{"formula": "[RuBr2(H2O)4]⁺ in aqueous solution", "case": "octahedral, spin multiplicity 2", "xc": "B3LYP-D4/C-PCM with 12 explicit outer waters", "mean bond length ⟨Ru–Br⟩ [Å]": 2.520, "d_avg(Ru–OH₂) [Å]": 2.087, "number of hydrogen bonds accepted from the solute by outer-shell water molecules": 8, "number of H-bonds accepted from outer-shell waters": 3}